First-principles data

Calculations on trigonal Bi₄La₂O₉ in P-3c1 with r²SCAN (remark: has imaginary modes) yield a largest imaginary phonon frequency of -92 cm⁻¹ and a maximum phonon frequency of 587 cm⁻¹.